Zn-site Ir in zincite (ZnO) (charge 0, spin 3/2, about C3v symmetry, nucleus: Ir with 4 O at 2.13 to 2.15 Å, part of the defect and with the most spin) was studied in r²SCAN on HSE06 geometries (remark: transition-metal guests' couplings missed their lab check; the orbital term is left out, and may be large; the isotropic part lacks core polarization; in a test radical the isotropic part was over 25% off the all-electron value), where its anisotropic ¹⁹³Ir hyperfine constant b (A∥ = a + 2b) equals 0.82 MHz.